First-principles data

Task: estimate the HSE06-D3(BJ)//r2SCAN+rVV10 result for the reaction O-BBr2* + H2O → O-BBr(OH)* + HBr (co-reactant's ligand exchange; following O-H* + BBr3 → O-BBr2* + HBr; the grafted B is bonded to one O of the surface) on α-cristobalite SiO2(101) with a single-silanol density of 4.9 nm⁻² (simulation cell of area 1.63 nm²) (remark: not checked against measurements).
Answer: energy change on reactant adsorption (adsorbed minus separated) -1.14 eV, E(separated products) − E(separated reactants) -0.52 eV, final-state energy with the by-product desorbed, referenced to the isolated reactants (best site found) -0.70 eV, energy change on going from infinitely separated reactants to surface-bound products, before any desorb -0.95 eV and E_des of the gas-phase product 0.43 eV

Q: What does transition-state theory on HSE06-D3(BJ)//r2SCAN+rVV10 give for the reaction H2 → H* + H* (dissociative adsorption) on bare AlN film surface, (10-10) orientation (surface supercell of 0.93 nm²) (remark: r2SCAN+rVV10 missed its lab check on barriers)?
A: The log10(rate/s⁻¹) per free site from the gas at 1 Torr, 400 °C is 5.2.

Q: What does binary-encounter-Bethe (BEB) theory on G0W0 levels//ωB97X-D3(BJ) give for gaseous B(OMe)3 (name: trimethoxyborane) (remark: not checked against measurements)?
A: The electron energy at the peak of the ionisation cross section is 84 eV.

Q: What does HSE06 hybrid DFT give for C_O in an amorphous HfO2/amorphous SiO2 stack between TiN(001) electrodes with 1.7 excess O per nm² (in the electrode's outer plane at interface 2 (with the amorphous SiO2), at a site bonded to 1 Si + 1 Ti, 8.6×10¹³ per cm²) (remark: one site in one model; the defect moves or rebonds away from this site; includes a wider rearrangement of the stack; not checked against measurements)?
A: The energy to form the defect with electrons exchanged at the electrode Fermi level and atoms with graphite and free O2 molecules is 6.39 eV.

Task: estimate the LAK on r2SCAN geometries result for Mn-substituted SnO2 (P42/mnm, Sn-site dopant fraction x = 4.17%, N_Mn = 1.1×10²¹ cm⁻³) (neutral dopants arranged periodically, fixed undoped r2SCAN cell, without spin-orbit interaction) (remark: not checked against measurements).
Answer: mean energy of the third-lowest minority-spin Mn d level in the conduction band (above the valence band edge) 4.01 eV, bottom of the third-lowest minority-spin Mn d level in the conduction band (above the valence band edge) 3.74 eV, top of the third-lowest minority-spin Mn d level in the conduction band (above the valence band edge) 4.15 eV, filling of the third-lowest minority-spin Mn d level in the conduction band 0.0 % and share on Mn of the third-lowest minority-spin Mn d level in the conduction band 59 %

Task: estimate the r2SCAN meta-GGA result for Rh diffusing interstitially in hexagonal Ti3SiC2 in P63/mmc.
Answer: net Bader charge of the Rh atom in the transition state -1.54 e, local magnetic moment on Rh in the transition state 0 Bohr magnetons, defect relaxation volume in the saddle-point configuration 13.4 Å3, minimum Rh-Si distance at the transition state 2.24 angstrom and minimum Rh-Ti distance at the transition state 2.44 angstrom

Task: estimate the DFT (PBEsol) result for the v_O–Cl_O center in cubic Y2O3 (most stable configuration on the diffusion path) (remark: a rival form or path lies close; not checked against measurements).
Answer: lowest principal elastic dipole moment at charge +1 and E_F = E_v (positive sign: defect expands the lattice) 6.5 eV, median eigenvalue of P_ij for q = +1 and E_F = E_v (positive = lattice expansion) 11.5 eV and highest principal component of the elastic dipole tensor, P_max (charge state +1, Fermi level at the valence band maximum, positive for expansion of the host) 19.9 eV

Task: estimate the r2SCAN+rVV10 result for the band of the antisymmetric deformation of CH3 bonded to N (mixed with the umbrella of CH3 bonded to N; the highest in wavenumber of 3 such; one mode per cell) at the reacting site after the step SiMe3(NMe2) → SiMe3* + NMe2* on O/Ru(0001) at θ = 1/4 ML, hcp hollow sites, (2×2) (simulation cell of 1.0 nm²) (remark: such values missed their lab check in r2SCAN+rVV10; the product may have lower forms).
Answer: harmonic vibrational frequency 1530 1/cm and harmonic vibrational frequency upon H-to-D isotopic substitution 1149 1/cm

Q: What does r2SCAN meta-GGA give for an H atom (of a hydroxyl; nearest O at 0.972 and 2.14 Å; its O has Zn at 1.95 Å (which has 4 O), In at 2.26 Å (5 O), In at 2.47 Å (7 O)) at interstitial H (charge -1; as a hydroxyl; nearest metals Zn at 2.6 Å, In at 2.8 Å, Ga at 2.8 Å, In at 2.8 Å and Zn at 2.9 Å) in non-crystalline In–Ga–Zn oxide with [In]:[Ga]:[Zn] = 3:1:2 (remark: such values missed their lab check, which had only other elements; a learned potential made the glass; it may ionize in a larger cell; metals trap two of the electrons, and in HSE06 such forms are almost never as stable as charge +1)?
A: The ²H quadrupolar coupling constant (C_Q) is 0.274 MHz and the asymmetry η_Q of the quadrupole coupling tensor is 0.02.

Q: What does PBEsol on r2SCAN geometries give for one impact of a neutral 25 eV Kr atom on Si(100)-2×1 fully covered by H-Si-Si-H dimers (incident along the surface normal, on a trajectory passing 1.92 Å from the Si atom 1.2 Å below the top and 0.14 Å from the Si atom 2.5 Å below the top, substrate at 0 K) (remark: not checked against measurements; the slab is thin for this impact; not converged with the k-mesh; a longer run might end differently; one trajectory, not a mean)?
A: The post-impact energy change, relaxed slab holding the Kr plus departed species at rest, referenced to the pristine slab plus free projectile is 8.64 eV.

Q: What does dielectric-dependent range-separated hybrid r2SCAN give for paired Nb_W and C_Se substitutionals at adjacent sites in free-standing monolayer 2H-WSe2 (remark: such values missed their lab check)?
A: The (+1/0) thermodynamic transition level above the valence band edge is 0.18 eV, the (+1/0) thermodynamic transition level below the conduction band edge is 2.40 eV, the CTL (+1/0) w.r.t. vacuum is -5.59 eV, the (0/-1) thermodynamic transition level above the valence band edge is 0.98 eV, the (0/-1) thermodynamic transition level below the conduction band edge is 1.60 eV and the CTL (0/-1) w.r.t. vacuum is -4.79 eV.

Task: estimate the PBEsol ΔSCF on r2SCAN+rVV10 geometries result for an S atom (bonded to 2 C, and to Hf of the surface) of intact adsorbed thiophene on clean m-HfO2(-111) (coverage 0.76 × 10¹⁴ cm⁻²) (remark: its lab check passed, but had no case like this).
Answer: S 2p3/2 core ionization energy (relative to the vacuum level of the surface with no adsorbate, calibrated using one experimental peak) 169.69 eV

Q: What does RPBE//r2SCAN+rVV10 give for the reaction O-H* + O-Zr(NEt2)3* → (O)2Zr(NEt2)2* + HNEt2 (later ligand exchange; following O-H* + Zr(NEt2)4 → O-Zr(NEt2)3* + HNEt2; the grafted Zr is bonded to two O of the surface) on hydroxylated monoclinic ZrO2(-111) surface bearing 4.5 bridging OH per nm² (simulation cell of area 1.33 nm²) (remark: not checked against measurements; other bonds change too)?
A: The reaction energy ΔE with the products at infinite separation is -0.51 eV and the E_des of the gas-phase product is -0.63 eV.

Task: estimate the PBEsol + Landauer transport result for P at the Σ11 (332)[1-10] symmetric tilt grain boundary in fcc Cu (substituting for Cu, 0.83 solute atoms per nm²) (remark: the same calculation in r2SCAN missed its lab check on pure metals' clean boundaries; may not be converged).
Answer: increase in resistance-area product over the clean boundary 0.057 fΩ m², specific resistance 0.239 fΩ m², mean probability of electron backscattering at the interface 21.1 % and conductance per area from the Landauer formula 0.8846 ×10¹⁵ S/m²

Task: estimate the r2SCAN on HSE06 geometries result for the point defect Y_Si in zinc-blende SiGe (an ordered alloy, charge 0, spin 1/2, about Cs symmetry, nucleus: Si with 4 Ge at 2.37 to 2.42 Å, 2.37 Å from the atom with the most spin, mean of 2 alike) (remark: sensitive to the k-mesh; the isotropic part lacks core polarization).
Answer: isotropic part of the ²⁹Si hyperfine tensor -24.9 MHz and ²⁹Si anisotropic hyperfine parameter b (with A∥ = a + 2b) -2.30 MHz

Q: What does optB88-vdW//rev-vdW-DF2 give for the reaction Co(iPr-dad)2* → Co(CH3CH(CH3)NCHCNCH(CH3)CH3)(iPr-dad)* + H* on Si-terminated CoSi2(111) precovered with 16.1 Si per nm² (1.49 nm² cell, iPr-dad: 1,4-diisopropyl-1,4-diazabutadiene) (remark: the same calculation in rev-vdW-DF2 missed its lab check on clean surfaces' barriers; the barrier may be too high, as the path starts above the reactants' lowest state; it binds differently on the clean surface)?
A: The E_TS(covered) − E_TS(clean), both relative to the gas phase is 0.08 eV.

Task: estimate the rev-vdW-DF2 result for the band of the Ge-B stretch of BH2 bonded to two Ge (the lower in wavenumber of 2 such; one mode per cell) at the reacting site after the step BH3(g) → BH2* + H* (at the two atoms of one dimer (bare Ge and bare Ge)) on clean Ge(001)-2×1 (2.6 nm² cell) (remark: other bonds also changed, which the equation doesn't show; the product may have lower forms).
Answer: mean bond length ⟨r⟩ of the stretching bonds 2.167 angstrom

Task: estimate the HSE06 on r2SCAN+rVV10 geometries result for polar orthorhombic ZrO2 (space group Pca2_1) with 9.38% of the cations replaced by Y and 9.38% by V (stress-free, one Zr26Y3V3O64 SQS, homogeneous ferroelectric reversal along the tetragonal-mediated path) (remark: not checked against measurements; the polar phase is strongly distorted).
Answer: ferroelectric switching energy barrier 22.3 meV per formula unit

Task: estimate the ωB97M-V//ωB97X-D3(BJ) result for the homogeneous gas-phase protolytic reaction between TaI5 and CH3CH2OH producing Ta(CH3CH2O)I4 and HI.
Answer: Eckart tunnelling factor κ at 100 °C for the highest TS 1, Eckart tunnelling factor κ at 200 °C for the highest TS 1, Eckart tunnelling factor κ at 300 °C for the highest TS 1 and Eckart tunnelling factor κ at 400 °C for the highest TS 1

Q: What does HSE06 hybrid DFT give for Al on C's site in 4H-SiC in P63mc (on the quasi-cubic site of C, net spin 0 μB at charge +5 and 1 μB at charge +4) (remark: it has rearranged away from the named sites; an unsure charge correction)?
A: The (+5/+4) thermodynamic transition level above the valence band edge is 0.04 eV and the (+5/+4) thermodynamic transition level below the conduction band edge is 3.10 eV.

Task: estimate the harmonic transition-state theory on RPBE//rev-vdW-DF2 result for the fragmentation of surface-bound Co(CO)3(NO) into surface-bound Co(CO)2(NO) and CO on CoSi(100) with Co/Si termination and a pre-existing Si adlayer of 13.7 atoms nm⁻² (A = 1.17 nm²) (remark: may be too fast, as any rise to the separated fragments isn't counted).
Answer: log10 of the reactive sticking coefficient at 300 °C -6.8

Task: estimate the HISS result for the v_Ga–S_O center in β-Ga2O3 (CN(Ga site) = 4 O at 1.84 Å on average, CN(O site) = 3 Ga at 1.91 Å on average, total moment 1 μ_B in the -2 charge state and 0 μ_B in the -3 charge state) (remark: one charge is never the lowest (negative U); such values missed their lab check).
Answer: Franck–Condon energy E_FC in final charge state -2, from the ground-state geometry of initial charge state -3 1.05 eV, dimensionless Huang–Rhys coupling constant S for the defect relaxing in charge state -2 from its charge -3 geometry 26, effective phonon frequency ħΩ for charge state -2 in the -2/-3 configuration coordinate diagram 34 meV, Franck–Condon energy E_FC in final charge state -3, from the ground-state geometry of initial charge state -2 1.06 eV, dimensionless Huang–Rhys coupling constant S for the defect relaxing in charge state -3 from its charge -2 geometry 26 and effective phonon frequency ħΩ for charge state -3 in the -2/-3 configuration coordinate diagram 34 meV

Q: What does r2SCAN meta-GGA give for the 15 non-hydroxyl O atoms (those within 4 Å of the defect) at an O vacancy holding two H (charge +2; as one H on metal and a hydroxyl; the missing O was bonded to 3 In and 1 Zn; nearest metals In at 2.1 Å, In at 2.1 Å, In at 2.6 Å, Zn at 2.9 Å and In at 3.2 Å) in amorphous In-Zn-O with In:Zn = 2:1 (remark: not checked against measurements; a learned potential made the glass; without the cell's charged background, about 0.2 eV higher per unit of positive charge)?
A: The average initial-state O 1s BE shift vs. the same atoms in the defect-free cell is 0.19 eV.

Q: What does rev-vdW-DF2 give for SiH3SiH2SiH2 on Si-terminated Mo3Si(110) with 17.0 O atoms per nm² preadsorbed (A = 1.35 nm²) (remark: the surface itself rearranges; the layer has a lower arrangement that the search missed; the search may have missed a lower arrangement of the layer; may include a further rebuilding of the surface)?
A: The shortest Si(adsorbate)–Si(surface) bond length is 2.34 angstrom, the largest Si-H bond length inside the adsorbate is 1.50 angstrom and the d(Si–Si) in the adsorbate is 2.35 angstrom.

Q: What does HSE06 hybrid DFT give for the point defect Ru_Ga in wurtzite GaN (charge +2, spin 1/2, about Cs symmetry, nucleus: N with 1 Ru at 1.88 Å and 3 Ga at 2.02 to 2.07 Å, 1.88 Å from the atom with the most spin)?
A: The smallest-magnitude principal value of the ¹⁴N hyperfine tensor is -3.09 MHz, the ¹⁴N A-tensor eigenvalue of intermediate magnitude is -4.38 MHz, the A(¹⁴N) principal value (largest in magnitude) is 8.82 MHz and the part of the ¹⁴N hyperfine constant a_iso due to core-electron spin polarization is -2.94 MHz.

Task: estimate the HISS result for the point defect Pd_In in zinc-blende InP in F-43m (spin-polarized, total moment 2 μB at charge state +1 and 3 μB at charge state 0) (remark: the same atoms are lower as another defect; the spin is unsure).
Answer: ΔQ in the one-dimensional configuration coordinate diagram (+1/0) 2.02 amu^½ Å and largest shift in atomic position between the relaxed +1 and 0 charge states 0.11 angstrom

Q: What does r2SCAN meta-GGA give for Ti at the Σ3 (111)[1-10] symmetric tilt grain boundary in bcc W (substituting for W, 2.87 solute atoms per nm²) (remark: the solute's site lies off the boundary plane)?
A: The nearest-neighbor Ti-W distance (shortest) is 2.88 angstrom, the Bader charge on the titanium solute is 1.37 e and the increase in normal expansion over the pure, solute-free grain boundary is 0.01 angstrom.

Q: What does HSE06 on r2SCAN geometries give for an O atom (bonded to 2 In and 1 Ga; 3.10 Å from the defect) at an O vacancy with one H 2.4 Å away (charge -1; as H on metal; the missing O was bonded to 1 Ga and 2 Zn; the metals nearest to the vacant site are Zn at 1.5 Å, Ga at 1.6 Å, Zn at 1.6 Å, Zn at 3.5 Å and Ga at 3.6 Å) in amorphous InGaZnO4 of low density (5.24 g/cm³) (remark: such values missed their lab check; a learned potential made the glass; metals trap two of the electrons, and in HSE06 such forms are almost never as stable as charge +1)?
A: The C_Q(¹⁷O) is 5.03 MHz.

Q: What does r2SCAN meta-GGA give for an O atom (neighbours Ga at 1.88 Å (which has 4 O), Zn at 1.98 Å (4 O), Zn at 2.04 Å (4 O), In at 2.48 Å (6 O)) in non-crystalline In–Ga–Zn oxide with [In]:[Ga]:[Zn] = 1:2:1 (pristine, quenched model 6) (remark: not checked against measurements; a learned potential made the glass)?
A: The initial-state O 1s core-level binding energy shift relative to the O average in the defect-free film is 0.09 eV.

Q: What does r2SCAN on HSE06 geometries give for the H_i–Hf_Al center in sapphire (Al2O3) (charge -1, spin 1/2, about C1 symmetry, nucleus: O with 3 Al at 1.81 to 1.91 Å and 1 Hf at 2.09 Å, 2.09 Å from the atom with the most spin) (remark: in a test radical the isotropic part was over 25% off the all-electron value)?
A: The ¹⁷O Fermi contact term is -4.10 MHz and the ¹⁷O dipolar hyperfine coupling T (A∥ = a_iso + 2T) is -5.23 MHz.

Task: estimate the HSE06 hybrid DFT result for a near-interface V_O–S defect in the a-Al2O3/β-Ga2O3(-201) stack (1.1 Å into the a-Al2O3 from interface 1) (remark: one site in one model; the passivant doesn't stay bonded at the defect; its depth differs with its charge).
Answer: net spin moment of the cell at charge +6 0.00 Bohr magnetons, d_min of the S atom (bond to O, q = +6) 1.507 angstrom and IAO charge on the sulfur atom (q = +6) 1.76 e

Task: estimate the PBEsol + Landauer transport result for the 7-atomic-layer N-terminated rock-salt TaN(111) interlayer between two C11b-type MoSi2(110) slabs (bottom-to-top order, 3:7:3 commensurate interface supercell (surface cells per layer), max. strain 3.3%, layer-to-layer twist of close-packed rows 19°, then 19°) (remark: the same calculation in r2SCAN missed its lab check on sharp joins of pure metals; an idealized interface; a layer is distorted or partly rebuilt; this functional has a lower form; sensitive to the cell, as the crystal has few channels).
Answer: specific resistance 407 fΩ m², mean probability of electron backscattering at the interface 98.0 % and conductance per area from the Landauer formula 0.002408 ×10¹⁵ S/m²